Calculated properties

MACE-MPA-0 (machine-learned potential) predicts that Ruddlesden-Popper Ba2PbO4 (I4/mmm) has a formation energy of -2.12 eV/atom.

PET-MAD-S 1.6+D3(BJ) (machine-learned potential) gives a 2D form of In1 Sb1 Se3 (R3m) (1 layer) a formation energy of -0.42 eV/atom.

DFT-PBEsol gives Ca1 F8 Mg1 Sr2 (I4/mmm) (remark: doubtful: it includes the strain energy of another functional's geometry) a formation energy of -3.75 eV/atom.

DFT-PBEsol predicts that Co9 Pd5 (P3m1) has a formation energy of 0.09 eV/atom.

DFT-PBE predicts that ordered ScTa0.5Nb0.5O4 (P2) (remark: doubtful: it includes the strain energy of another functional's geometry) has a formation energy of -3.16 eV/atom.

DFT (r2SCAN) predicts that Ge2 N4 Sn1 (R3m) (remark: doubtful: it includes the strain energy of another functional's geometry) has a formation energy of 0.07 eV/atom.

optB88-vdW gives Zn2AsBr (R3m) (remark: doubtful: it includes the strain energy of another functional's geometry) a formation energy of -0.43 eV/atom.

r2SCAN+D3(BJ) gives As1 Ga1 In2 P2 (Cc) a formation energy of -0.40 eV/atom.

PET-OMAD-S (machine-learned potential) gives ordered Ta0.25Nb0.75N (C2) a formation energy of -1.29 eV/atom.

PBE+D3(BJ) predicts that Bi4AsTe4Br (C2/m) has a formation energy of -0.23 eV/atom.

DFT (LDA) predicts that Nb1 Se4 Y1 (P2/m) (remark: doubtful: it includes the strain energy of another functional's geometry) has a formation energy of -1.12 eV/atom.

MACE-MPA-0 (machine-learned potential) gives Al1 Ga1 In1 P3 (Imm2) a formation energy of -0.42 eV/atom.

MACE-MPA-0 (machine-learned potential) predicts that Cl1 N1 Ti2 (P-3m1) (remark: doubtful: it relaxed to a cell whose proportions differ from the given one's by over 8%) has a formation energy of -1.32 eV/atom.

DFT (r2SCAN) gives ordered AlSb0.6P0.2As0.2 (P1) (remark: doubtful: it includes the strain energy of another functional's geometry) a formation energy of -0.40 eV/atom.

DFT (r2SCAN) gives ScIn3O6 (R3) (remark: doubtful: it includes the strain energy of another functional's geometry) a formation energy of -2.35 eV/atom.

SevenNet-0 (machine-learned potential) gives BiGaO3 (R32) a formation energy of -1.42 eV/atom.

DFT (LDA) predicts that a 2D form of S6 Sn2 V1 (C2/m) (1 layer) (remark: doubtful: it includes the strain energy of another functional's geometry) has a formation energy of -0.53 eV/atom.

DFT-PBEsol predicts that As4 Ca2 Ga1 Li1 Sr2 (Cm) (remark: doubtful: it includes the strain energy of another functional's geometry) has a formation energy of -0.98 eV/atom.

rVV10 predicts that Ge4 O2 Se1 Te1 (Pm) has a formation energy of -0.63 eV/atom.

DFT-PBE gives In1 Li2 O4 Sc1 (I-4m2) (remark: doubtful: it includes the strain energy of another functional's geometry) a formation energy of -2.34 eV/atom.

PBE+D3(BJ) predicts that N4 Pb1 Si2 (Pm) (remark: doubtful: it includes the strain energy of another functional's geometry) has a formation energy of -0.22 eV/atom.

PET-OMat-S (machine-learned potential) predicts that C5 Pb2 Si3 (C2) has a formation energy of 0.49 eV/atom.

PET-OMAD-S (machine-learned potential) predicts that Al1 As2 Ga2 P1 (P3m1) has a formation energy of -0.39 eV/atom.

DFT-PBEsol predicts that Ge1 Ni1 Ru1 Si1 (Pmn2_1) has a formation energy of -0.50 eV/atom.